Formula  Space group  Method  Remark  Formation energy per atom [eV/atom]  experiment
ZnSiO₃  R3̄c  DFT (PBEsol)  -  -1.99  ZnSiO3 (phase not stated): formation enthalpy = -1232 kJ/mol (298 K)
Zr₂TiO  C2/c  SevenNet-l3i5 (machine-learned potential)  -  -1.36  -
TiIrCu₂  P4/nmm  optPBE-vdW  -  -0.33  -
Al₆BAs₇  R3m  DFT (PBEsol)  -  -0.28  -
ZrMoTe₄  Pmmn  r2SCAN+rVV10  -  -0.54  -
MgLuYAl  F4̄3m  DFT (PBEsol)  -  -0.27  -
Sc2SeTe2  R-3m  rVV10  -  -1.31  -
Nb₄CuSn  I422  AM05  doubtful: it includes the strain energy of another functional's geometry  0.05  -
NbWTe₄  Cm  rVV10  -  -0.19  -
SrMgIn₂Zn₂  P3̄m1  r2SCAN+rVV10  -  -0.29  -
CsRbGaInO4  P2/m  DFT (PBEsol)  -  -1.53  -
CaSiF₆  R3̄  vdW-DF3-opt1  -  -3.62  CaSiF6 (tetragonal): formation enthalpy = -2824 kJ/mol, or -3.659 eV/atom (298.15 K)
Cr₂Tl  I4/mmm  DFT-LDA  -  0.55  -
MgAg₂GeSe₄  I4̄2m  LAK  doubtful: it includes the strain energy of another functional's geometry  -0.55  -
ScAgCuSn  F4̄3m  r2SCAN meta-GGA  -  -0.27  -
Ru5Pt3  Amm2  BEEF-vdW  -  0.08  -
Zr₃NbV₄Ge₄  I4mm  r2SCAN meta-GGA  -  -0.69  -
La₂CuPS₅  Ima2  HSE06 hybrid DFT  -  -1.47  -
YTiN₂  R3̄m  DFT (PBEsol)  -  -1.79  -
AgCu₂Bi  Pmmn  WC  -  0.21  -
Ta₃Ir₂NiZnAl₂  Amm2  r2SCAN meta-GGA  -  -0.56  -
In₂Au₄SbBi  Fmmm  HSE06 hybrid DFT  doubtful: it relaxed to a cell whose proportions differ from the given one's by over 8%  -0.06  -
RbNaBe₂P₂  P4mm  r2SCAN+D4  -  -0.48  -
ZrTiS4  Imma  vdW-DF2  -  -1.61  -
SrInAgSe₃  Cmcm  MACE-MPA-0 (machine-learned potential)  -  -0.85  -
GaIn₄N₅  Imm2  r2SCAN+D3(BJ)-ATM  -  -0.20  -
Hf₄GaSi  I422  BEEF-vdW  -  -0.55  -
BaPbTe₂  R3̄m  PET-MAD-S 1.6 (machine-learned potential)  -  -1.30  -
Ru2Ge  Immm  AM05  -  0.06  -
CoCuSn₂  P3̄m1  r2SCAN+rVV10  -  0.04  -
Cd₄Mg₂Se₅Te  Cm  r2SCAN meta-GGA  -  -0.93  -
TaRu₃B  Pm3̄m  MS1  -  -0.30  -